Within HSE06, Sc on Mg's site next to Sc on Mg's site in MgO in Fm-3m (charge 0, spin 1, about D2h symmetry, nucleus: O with 5 Mg at 2.07 to 2.12 Å and 1 Sc at 2.25 Å, 2.25 Å from the atom with the most spin, mean of 4 alike) is found to have an isotropic hyperfine parameter a for ¹⁷O of 0.20 MHz, an axial component of the ¹⁷O hyperfine tensor, (A∥ − A$_{iso}$)/2 of -0.55 MHz, an atomic spin population (Voronoi partitioning) of 0.018 electrons and a p-orbital spin population in the atom's PAW sphere of 0.004 electrons.
Within r2SCAN on HSE06 geometries, the H$_{\mathrm{i}}$-H$_{\mathrm{i}}$ complex in zircon-type ZrSiO$_{4}$ (charge +1, spin 1/2, about C1 symmetry, nucleus: O with 1 Si at 1.61 Å and 2 Zr at 2.17 to 2.20 Å, 2.17 Å from the atom with the most spin) (remark: this charge is never the stable one; in a test radical the isotropic part was over 25% off the all-electron value) is found to have an isotropic hyperfine parameter a for ¹⁷O of 0.61 MHz and an axial component of the ¹⁷O hyperfine tensor, (A∥ − A$_{iso}$)/2 of -1.99 MHz.
Within PBEsol on HSE06 geometries, Cl on O's site next to F on O's site in monoclinic ZrO2 in P21/c (charge -1, spin 1/2, on the O site with 3 Zr at a mean 2.09 Å and the O site with 3 Zr at a mean 2.09 Å, about C1 symmetry, nucleus: O with 4 Zr at 2.15 to 2.26 Å, 3.81 Å from the atom with the most spin) (remark: this charge is never the stable one) is found to have an isotropic hyperfine parameter a for ¹⁷O of 0.30 MHz, an axial component of the ¹⁷O hyperfine tensor, (A∥ − A$_{iso}$)/2 of -3.23 MHz, a ¹⁷O NQCC of -0.48 MHz and an atomic spin population (Voronoi partitioning) of 0.035 electrons.
Within PBEsol on HSE06 geometries, the C$_{\mathrm{Si}}$-Zr$_{\mathrm{Si}}$ complex in alpha-quartz silica in P3$_{2}$21, no. 154 (charge -1, spin 1/2, about C1 symmetry, nucleus: O with 2 Si at 1.60 Å, 2.72 Å from the atom with the most spin) (remark: a lower, rearranged state exists) is found to have an isotropic hyperfine parameter a for ¹⁷O of -9.15 MHz, an axial component of the ¹⁷O hyperfine tensor, (A∥ − A$_{iso}$)/2 of -2.36 MHz, a ¹⁷O NQCC of -5.04 MHz and an atomic spin population (Voronoi partitioning) of 0.025 electrons.